Calculated properties

pristine iridium (111) substrate, surface Ir atom (bonded to 9 Ir, and to C of the adsorbate; 0.1 Å above the adsorbate-free surface's top heavy atom; one of 3 alike) beside intact adsorbed Pt(MeCp)Me3, adsorbed at a surface density of 0.98 × 10¹⁴ per cm²
functional: r2SCAN+rVV10
shortest bond length Ir-Ir: 2.69 Å
longest bond length Ir-Ir: 2.80 Å
bond length Ir-C (to the adsorbate): 2.15 Å